First-principles data

solid Ni(C8H16N3S2)2 (C8H16N3S2 has SMILES CCN(CC)C([S-])=NC(=S)N(C)C), P21/c molecular crystal with 2 formula units in the primitive unit cell by PBE0-D4//rev-vdW-DF2 (remark: the same calculation in rev-vdW-DF2 missed its lab check on differences between like compounds) → static energy of sublimation ΔE_sub, phonons and molecular vibrations excluded 201.5 kJ mol⁻¹, ΔH_subl at 298 K (est., static energy less 2RT) 196.5 kJ mol⁻¹, van der Waals (D4) contribution to the static-lattice sublimation energy 204.4 kJ mol⁻¹
two-atom system of uncharged Fe and Co in free space, lowest-energy electronic solution found, vs. two non-interacting atoms by scalar-relativistic CCSD(T) (remark: not checked against measurements) → interatomic potential at 1.3 Å 12.40 eV, interatomic potential at 1.4 Å 7.779 eV, interatomic potential at 2 Å -0.463 eV
Ge(110) covered with hydrogen except at the reacting site, band of the bend of GeH bonded to three Ge (the higher in wavenumber of 2 such; one mode per cell) at the reacting site after the step GeH3* → GeH* + H2(g) (at two bonded surface atoms (Ge-GeH3 and Ge-H)), 1.4 nm² per periodic cell by GGA-PBEsol (remark: the product may have lower forms) → harmonic normal-mode frequency 571 cm⁻¹
inward diffusion of F at the stepped Mo(321) surface, 1.8 F atoms/nm², from its most stable site on the surface to that up to 2.15 Å deep by r2SCAN+rVV10 on rescaled rev-vdW-DF2 geometries (remark: not checked against measurements) → overall activation energy (no ZPE) 5.92 eV
interstitial H in the SiO2/Si(111) interface region, z = 0.1 Å into a-SiO2 (z = 0 at interface 2), nearest bonded atoms 2 Si at q = +1 and 1 Si at q = -1 by HSE (remark: one site in one model; this method missed its lab check) → one third of the trace of the 29Si hyperfine tensor A, atom with the most spin, charge state 0 -244.1 MHz
Mo→Ni substitution (Mo in place of Ni) at the Σ3 (111)[1-10] symmetric tilt GB in CsCl-structure NiAl, solute on the Ni site 1.2 Å away from the interface plane, boundary area of 0.57 nm² per solute atom by r²SCAN (remark: not checked against measurements) → segregation energy E_seg (zero: solute substituting in bulk NiAl, negative: bound) 0.43 eV
α-cristobalite SiO2(101) with 4.9 single Si-OH groups per nm², reaction O-AlMe2* + O3 → O-AlMe(CH2-OOOH)* (oxidant's insertion; following O-H* + AlMe3 → O-AlMe2* + CH4; the grafted Al is bonded to one O and one OH of the surface), in-plane supercell area 1.63 nm² by r2SCAN+rVV10 (remark: not checked against measurements; a lower path may exist; one determinant describes ozone poorly) → activation barrier from the adsorbed state 0.50 eV, ΔE‡ measured from the infinitely separated reactants 0.04 eV, activation energy for the back reaction 1.96 eV
molybdenum disilicide (MoSi2) [#139], C11b phase, pure shear stress on the (010) plane in the [100] direction by RPBE (remark: the same calculation in r2SCAN missed its lab check; in r2SCAN an instability sets in before the peak) → ideal shear strength (ISS) taken as the first peak in true stress 31.7 GPa